DFT results

amorphous SiO2 with 4.1 OH/nm², reaction BuSH → SBu* + H* (by S-H scission, opening one of the surface's Si-O bonds; BuSH = butanethiol), 1.45 nm² slab cell, gas phase at 10 Pa by transition-state theory on rev-vdW-DF2//r²SCAN+rVV10 (remark: this method missed its lab check on sticking probabilities; a lower path may exist; one patch of a glass that a learned potential made; the slab has a lower form; with estimated vibrations) → log k (base 10, k in s⁻¹) for the surface reaction from the adsorbed state at 250 °C -1.7